DFT results

[r2SCAN, quasi-harmonic to first order] BeZnO₂ (I-42d, no. 122): r2SCAN-calculated average linear thermal expansivity at T = 300 K = 5.4 10⁻⁶/K, r2SCAN average linear TEC in the range 300–1000 K = 7.8 10⁻⁶/K, average Grüneisen parameter at 300 K (r2SCAN) = 0.92, constant-volume thermal pressure coefficient at 300 K from the r2SCAN functional = 2.82 MPa/K
[HSE06, with r2SCAN's spin-orbit correction] CdCN₂ (R-3m, no. 166): calculated band gap energy Eg of the photodiode material = 3.65 eV